First-principles data

At the HSE06 on r2SCAN+rVV10 geometries level, the 180° ferroelectric domain wall parallel to (010) in the polar orthorhombic (Pca2_1) phase of ZrO₂ (no reversal of the tetragonal pattern, polar layers displaced by half a cell, a strained 0% and b strained +3% in the plane normal to the polar axis) (remark: not checked against measurements) shows a domain wall energy of 202.3 mJ/m² and a domain-wall migration barrier for a one-step shift of the whole wall, with O staying in its cation tetrahedron of 62.4 mJ/m².
According to r2SCAN on r2SCAN+rVV10 geometries, the 180° ferroelectric domain wall parallel to (010) in the polar orthorhombic (Pca2_1) phase of Zr₀.₉₈₂Si₀.₀₁₈O₂ (tetragonal distortion of opposite sign in the two domains, polar layers at the same height, Pbca locally, 1 random configuration, cell size 168 sites) (remark: not checked against measurements) has a domain wall energy of -1 mJ/m².
According to PBEsol on r2SCAN+rVV10 geometries, the 180° DW on (10-10) in wurtzite-type Al₀.₈₃₃B₀.₁₆₇N (IDB* zigzag inversion boundary, a single random decoration of 216 lattice sites) (remark: not checked against measurements) has a domain wall energy of 249 mJ/m² and a mean DW migration barrier, planar wall, per step of 445 mJ/m².
According to r2SCAN+rVV10, the 180° ferroelectric domain wall parallel to (110) in the polar orthorhombic (Pca2_1) phase of Hf₀.₅Zr₀.₅O₂ (a twin that exchanges a and b, by the operation (b,-a,-c), cations ordered in planes that alternate along c) (remark: not checked against measurements; the cell's two walls differ) has a domain wall energy of 539.8 mJ/m², a domain-wall migration barrier for a one-step shift of the whole wall, with O staying in its cation tetrahedron of 92.3 mJ/m² and an E_crit for rigid DW motion (0 K, O remaining in its cation tetrahedron) of 8.3 MV/cm.
At the r2SCAN level, the 180° ferroelectric domain wall parallel to (110) in the polar orthorhombic (Pca2_1) phase of HfO₂ (a twin that exchanges a and b, by the operation (b,a,-c)) (remark: not checked against measurements) shows a domain wall energy of 536.4 mJ/m², a domain-wall migration barrier for a one-step shift of the whole wall, with O staying in its cation tetrahedron of 113.0 mJ/m² and a ΔP across the wall (O staying in its cation tetrahedron) of 104.2 μC/cm².
At the PBEsol level, the 180° DW on (31-40) in wurtzite-type ZnO (IDB* structure, kink-kink separation 3.5 cells, kink-mediated wall motion using the existing kinks, ε_biax = -3% (⊥ polar axis)) (remark: not checked against measurements) shows a domain wall energy of 215.4 mJ/m², a domain-wall migration barrier per unit area of 94.4 mJ/m² and a polarization change across the domain wall of 197.4 μC/cm².
According to r2SCAN, the 180° DW on (11-20) in wurtzite-type SiC (a-plane (armchair) inversion domain boundary, -2% basal-plane biaxial strain) (remark: not checked against measurements) has a domain wall energy of 583.6 mJ/m², a domain-wall migration barrier per unit area of 647.7 mJ/m² and a polarization change across the domain wall of 399.5 μC/cm².
At the r2SCAN on r2SCAN+rVV10 geometries level, the 180° DW on (11-20) in wurtzite-type Al₀.₇₅₀Yb₀.₂₅₀N (armchair inversion domain boundary, single random configuration of 240 sites) (remark: not checked against measurements) shows a domain wall energy of 250 mJ/m² and a mean DW migration barrier, planar wall, per step of 192 mJ/m².
At the LDA on r2SCAN+rVV10 geometries level, the 180° DW on (21-30) in wurtzite-type Zn₀.₉₁₇Mg₀.₀₈₃O (IDB* with kinks 2.5 u.c. apart, migration step = shift of the existing kinks, one random sample, N = 216 sites) (remark: not checked against measurements) shows a domain wall energy of 208 mJ/m².
According to r2SCAN on r2SCAN+rVV10 geometries, the 180° DW on (10-10) in wurtzite-type Ga₀.₆₆₇In₀.₃₃₃N (IDB* zigzag inversion boundary, a single random decoration of 216 lattice sites) (remark: not checked against measurements) has a domain wall energy of 270 mJ/m² and a mean DW migration barrier, planar wall, per step of 538 mJ/m².
According to LDA on r2SCAN+rVV10 geometries, the 180° domain wall on (10-10) in wurtzite AlN (the zigzag inversion boundary IDB*, at +4% biaxial strain across the polar axis) (remark: not checked against measurements) has a domain wall energy of 210.8 mJ/m² and a domain-wall migration barrier per unit area of 313.6 mJ/m².
According to HSE06 on r2SCAN+rVV10 geometries, the 180° DW on (11-20) in wurtzite-type ZnS (a-plane (armchair) inversion domain boundary, +4% basal-plane biaxial strain) (remark: not checked against measurements) has a domain wall energy of 112.1 mJ/m² and a domain-wall migration barrier per unit area of 104.0 mJ/m².
At the PBEsol level, the (100) 180° DW in the tetragonal phase of BaTiO₃ (with a and b clamped to SrTiO3) (remark: not checked against measurements) shows a domain wall energy of 16.2 mJ/m², a domain-wall migration barrier per unit area of 59.9 mJ/m² and a polarization change across the domain wall of 83.7 μC/cm².
At the LDA on r2SCAN+rVV10 geometries level, the 180° DW on (31-40) in wurtzite-type BN (IDB* structure, kink-kink separation 3.5 cells, kink-mediated wall motion using the existing kinks, ε_biax = +2% (⊥ polar axis)) (remark: not checked against measurements) shows a domain wall energy of 877.4 mJ/m² and a domain-wall migration barrier per unit area of 455.5 mJ/m².
At the r2SCAN level, the head-to-tail 90° domain wall on (101) in polar orthorhombic (Pca21) Hf0.75Zr0.25O2 (a twin that exchanges a and c, by the operation (c,-b,a), cations ordered with one Zr in each 12-atom cell) (remark: not checked against measurements) shows a domain wall energy of 614.1 mJ/m², a domain-wall migration barrier for a one-step shift of the whole wall, with O staying in its cation tetrahedron of 63.7 mJ/m² and a ΔP across the wall (O staying in its cation tetrahedron) of 72.2 μC/cm².
According to LDA on r2SCAN+rVV10 geometries, the 180° domain wall on (11-20) in wurtzite BeO (the armchair inversion boundary, at -4% biaxial strain across the polar axis) (remark: not checked against measurements) has a domain wall energy of 347.3 mJ/m² and a domain-wall migration barrier per unit area of 411.8 mJ/m².
According to r2SCAN+rVV10, the 180° DW on (10-10) in wurtzite-type Al₀.₉₅₄B₀.₀₄₆N (IDB* zigzag inversion boundary, a single random decoration of 216 lattice sites) (remark: not checked against measurements) has a domain wall energy of 245 mJ/m² and a mean DW migration barrier, planar wall, per step of 532 mJ/m².
At the HSE06 on r2SCAN+rVV10 geometries level, the (100) 180° DW in the tetragonal phase of PbTiO₃ (held at its room-temperature lattice) (remark: not checked against measurements) shows a domain wall energy of 212.2 mJ/m².
At the RPA@r2SCAN on r2SCAN+rVV10 geometries level, the 180° DW on (10-10) in wurtzite-type CuBr (zigzag inversion domain boundary IDB*) (remark: not checked against measurements; a lower form on the path isn't counted; in a short cell, with convergence untested) shows a domain wall energy of 90 mJ/m² and a domain-wall migration barrier per unit area of 89.0 mJ/m².
At the r2SCAN on r2SCAN+rVV10 geometries level, the 180° domain wall on (11-20) in wurtzite Al0.917Mg0.042Zr0.042N (the armchair inversion boundary, one random arrangement of 240 sites) (remark: not checked against measurements) shows a domain wall energy of 257 mJ/m² and a mean DW migration barrier, planar wall, per step of 287 mJ/m².
At the r2SCAN level, the 180° DW on (11-20) in wurtzite-type GaN (a-plane (armchair) inversion domain boundary, +3% basal-plane biaxial strain) (remark: not checked against measurements) shows a domain wall energy of 310.4 mJ/m², a domain-wall migration barrier per unit area of 257.4 mJ/m² and a polarization change across the domain wall of 246.3 μC/cm².
At the LDA on r2SCAN+rVV10 geometries level, the 180° DW on (11-20) in wurtzite-type InN (a-plane (armchair) inversion domain boundary, -4% basal-plane biaxial strain) (remark: not checked against measurements; one structure has almost no gap) shows a domain wall energy of 329.5 mJ/m² and a domain-wall migration barrier per unit area of 337.9 mJ/m².
At the r2SCAN+rVV10 level, the (100) 180° DW in the tetragonal phase of PbTi₀.₆₆₇Hf₀.₃₃₃O₃ (one random 180-site configuration) (remark: not checked against measurements; the walls aren't all flat) shows a domain wall energy of 124 mJ/m².
According to PBEsol on r2SCAN+rVV10 geometries, the 180° domain wall on (010) in polar orthorhombic (Pca21) Hf0.125Zr0.875O2 (with the tetragonal pattern reversed and the polar layers in register, which is locally Pbca, one random arrangement of 168 sites) (remark: not checked against measurements) has a domain wall energy of -12 mJ/m² and a mean barrier for the wall to move one step, held flat (with oxygen staying in its cation tetrahedron) of 483 mJ/m².
According to r2SCAN, the 180° DW on (10-10) in wurtzite-type MgSe ((10-10) inversion domain boundary, IDB* structure, ε_xx = ε_yy = +3% with z ∥ c) (remark: not checked against measurements) has a domain wall energy of 55.7 mJ/m², a domain-wall migration barrier per unit area of 125.2 mJ/m² and a polarization change across the domain wall of 89.7 μC/cm².
According to LDA on r2SCAN+rVV10 geometries, the 180° domain wall on (010) in polar orthorhombic (Pca21) Hf0.929Y0.036Nb0.036O2 (with the tetragonal pattern reversed and the polar layers in register, which is locally Pbca, one random arrangement of 168 sites) (remark: not checked against measurements) has a domain wall energy of -49 mJ/m².